Calculated properties

Compound, System, Functional, Remark, Result
heavily doped SiGe (F-43m) with 1.56% substitution of Si by Cd ([Cd] = 3.7×10²⁰ cm⁻³), "neutral dopants arranged periodically in an ordered alloy, fixed undoped r2SCAN cell, without spin-orbit interaction", LAK on r²SCAN geometries, not checked against measurements; its carriers are neither clearly free nor bound; the valence band edge is ill-defined, theoretical centre of gravity of the minority-spin impurity band in the band gap above the top of the valence band 0.30 eV; theoretical minority-spin in-gap impurity band minimum (energy above the VBM) 0.17 eV; theoretical in-gap impurity band (IB) upper edge for minority spin (VBM = 0) 0.46 eV; occupied fraction of the minority-spin impurity band in the gap 9 %; fraction of the minority-spin in-gap impurity band localized on Cd 14 %; combined contribution of the sites adjacent to the Cd dopant to the spin-minority defect band in the gap 33 %
hexagonal 2H-MoTe2 (P63/mmc) with Mo sites 4.17% occupied by Hf (5.4×10²⁰ dopants/cm³), "bulk layered, fixed cell of the undoped crystal (r2SCAN+rVV10), periodic neutral dopants, C2v site, SOC excluded", r²SCAN on r²SCAN+rVV10 geometries, "not checked against measurements; another form is close in energy, and other methods may prefer it; its carriers are neither clearly free nor bound; the valence band edge is ill-defined", theoretical centre of gravity of the minority-spin impurity band in the band gap above the top of the valence band 0.21 eV; theoretical minority-spin in-gap impurity band minimum (energy above the VBM) 0.16 eV; theoretical in-gap impurity band (IB) upper edge for minority spin (VBM = 0) 0.27 eV; occupied fraction of the minority-spin impurity band in the gap 1 %; fraction of the minority-spin in-gap impurity band localized on Hf 7 %; combined contribution of the sites adjacent to the Hf dopant to the spin-minority defect band in the gap 8 %
AlSb (F-43m) with Ge on 6.25% of the Al sites (1.1×10²¹ cm⁻³), "periodic array of neutral dopants, at the undoped r2SCAN+rVV10 lattice, no spin-orbit coupling", r²SCAN, not checked against measurements, theoretical centre of gravity of the minority-spin impurity band in the band gap above the top of the valence band 1.23 eV; theoretical minority-spin in-gap impurity band minimum (energy above the VBM) 0.78 eV; theoretical in-gap impurity band (IB) upper edge for minority spin (VBM = 0) 1.37 eV; occupied fraction of the minority-spin impurity band in the gap 25 %; fraction of the minority-spin in-gap impurity band localized on Ge 20 %; combined contribution of the sites adjacent to the Ge dopant to the spin-minority defect band in the gap 48 %
"4H-SiC:Zn (P63mc, 1.56% of Si sites, [Zn] = 7.6×10²⁰ cm⁻³)", "periodic neutral impurity centers of 3m symmetry, hexagonal site with a first shell of 4 C, pristine r2SCAN lattice vectors, non-SOC calculation", r²SCAN, "not checked against measurements; another form is close in energy, and other methods may prefer it; the valence band edge is ill-defined", theoretical centre of gravity of the minority-spin impurity band in the band gap above the top of the valence band 0.28 eV; theoretical minority-spin in-gap impurity band minimum (energy above the VBM) 0.03 eV; theoretical in-gap impurity band (IB) upper edge for minority spin (VBM = 0) 0.54 eV; occupied fraction of the minority-spin impurity band in the gap 34 %; fraction of the minority-spin in-gap impurity band localized on Zn 16 %; combined contribution of the sites adjacent to the Zn dopant to the spin-minority defect band in the gap 37 %